crystal; space group; case; functional; result
La4GeP2; Cmcm; (110) surface, 8.1 Å film; HSE06; work function 2.34 eV
Zr₂Hf₃Sc; P6̄2m, no. 189; neutral zirconium-on-scandium antisite (ZrSc), 48-atom host supercell; PBEsol; density of states within about 0.4 eV of the Fermi level 0.902 states/eV per atom